{"compound": "a-InGaZnO₄ cooled at a rate of 270 × 10¹² K/s", "system": "O atom (neighbours Ga at 1.84 Å (which has 4 O), Zn at 1.97 Å (4 O), In at 2.08 Å (6 O)), pristine, quenched model 6, 1 eV broadening, energies calibrated against the measured ZnO peak", "method": "LAK with a full core hole on r2SCAN geometries", "remark": "not checked against measurements; a learned potential made the glass", "O K-edge absorption cross section at the 1st of 3 peaks [Mb]": 1.05, "cross section at the 2nd of 3 maxima in the O K-edge NEXAFS [Mb]": 0.65, "σ_abs at the 3rd of 3 O K-edge peaks [Mb]": 0.60}